Simulation summary

| crystal | space group | method | remark | energy of mixing from TiGeO4 and ZrGeO4 in the Cmmm structure [meV/atom] |
|---|---|---|---|---|
| orthorhombic ordered Zr0.5Ti0.5GeO4 | Immm | LDA | doubtful: it includes the strain energy of another functional's geometry | 6.299 |